Computed values

Formula & Space group & Method & abs. cross section per particle volume (small sphere in water, 400–700 nm) [μm²/μm³] & abs. cross section per particle volume (small sphere in water, 700–1350 nm) [μm²/μm³] \\
\hline
Ti2Cr3Si & R-3m & r²SCAN & 11 & 3.6 \\